HSE06+D3(BJ)//r2SCAN+rVV10 run on single Ni_ad on bare, dimerized Ge(100) (buckled, p(2×2)), allowing chemical reaction with the surface (remark: the same calculation in r2SCAN+rVV10 missed its lab check; an atom lies within the surface; it reacts with the surface, and a lower structure may well be missing) finished: Eb = E_slab + E_atom − E_slab+atom = 3.73 eV
HSE06+D3(BJ)//r2SCAN+rVV10 run on In_1 on monolayer MoSe2, no reaction with the surface (remark: the same calculation in r2SCAN+rVV10 missed its lab check) finished: Eb = E_slab + E_atom − E_slab+atom = 1.52 eV
DFT-PBEsol run on lone Ta adatom on Mo(110) with 0.5 ML of O preadsorbed at threefold hollows in a (2×1) pattern, allowing chemical reaction with the surface (remark: the same calculation in r2SCAN+rVV10 missed its lab check; it reacts with the surface, and a lower structure may well be missing) finished: Eb = E_slab + E_atom − E_slab+atom = 7.49 eV
HSE06+D3(BJ)//r2SCAN+rVV10 run on W/GaAs(110) (single adatom, bare surface), allowing chemical reaction with the surface (remark: the same calculation in r2SCAN+rVV10 missed its lab check; may include a change of the surface itself; an atom lies within the surface; it reacts with the surface, and a lower structure may well be missing) finished: Eb = E_slab + E_atom − E_slab+atom = 4.88 eV
rev-vdW-DF2 run on a single Mg adatom on bare β-Si3N4(0001), unreacted with the surface (remark: the same calculation in r2SCAN+rVV10 missed its lab check; the intact adatom is only metastable; the surface is metastable, as it has a lower form) finished: Eb = E_slab + E_atom − E_slab+atom = 2.87 eV
RPBE run on isolated Ta atom on TiN(111) capped with a complete layer of F on the lattice sites of the next N layer, allowing chemical reaction with the surface (remark: the same calculation in r2SCAN+rVV10 missed its lab check; it reacts with the surface, and a lower structure may well be missing; an idealized termination) finished: Eb = E_slab + E_atom − E_slab+atom = 4.39 eV
DFT-PBEsol run on Mg/InP(110) (single adatom, bare surface), no reaction with the surface (remark: the same calculation in r2SCAN+rVV10 missed its lab check; the intact adatom is only metastable) finished: Eb = E_slab + E_atom − E_slab+atom = 1.68 eV
rev-vdW-DF2 run on single Sb atom adsorbed on monolayer 1T-SnS2, no reaction with the surface (remark: the same calculation in r2SCAN+rVV10 missed its lab check) finished: Eb = E_slab + E_atom − E_slab+atom = 1.50 eV